Computed values

- Cu₄RhZn₅(110) slab (P4/mmm), 6.3 Å thick film: DFT-r2SCAN (remark: doubtful: the cells may differ in a second way, such as a distortion that only some of them made, so their differences needn't come from the stated change) work function 4.74 eV
- Al₄Ga₂N₅P (C2): PET-OMAD-S (machine-learned potential) mean atomic volume 10.1 Å3/atom